{"compound": "orthorhombic Ca2CeO5Y", "space_group": "Cmcm", "method": "r2SCAN+U", "remark": "the magnetic order is undecided", "magnetization M [Bohr magnetons per atom]": 0.11}
{"compound": "hexagonal Nb3PS3", "space_group": "P63/m", "method": "r²SCAN", "magnetization M [Bohr magnetons per atom]": 0.00}
{"compound": "rhombohedral LiO3V", "space_group": "R3c", "method": "PBE", "magnetization M [Bohr magnetons per atom]": 0.00}
{"compound": "antiperovskite Cr3NPt", "method": "PBE", "magnetization M [Bohr magnetons per atom]": 0.22}
{"compound": "trigonal Gd15O20Se4Y", "space_group": "P3m1", "method": "r²SCAN", "remark": "the magnetic order is undecided", "magnetization M [Bohr magnetons per atom]": 0.17}
{"compound": "cubic IrPtSi", "space_group": "F-43m", "method": "PBE", "magnetization M [Bohr magnetons per atom]": 0.00}
{"compound": "orthorhombic HgK2Te2", "space_group": "Ibam", "method": "r2SCAN+rVV10", "magnetization M [Bohr magnetons per atom]": 0.00}
{"compound": "tetragonal As2Mn2Ra", "space_group": "I4/mmm", "method": "r2SCAN+rVV10", "magnetization M [Bohr magnetons per atom]": 0.00}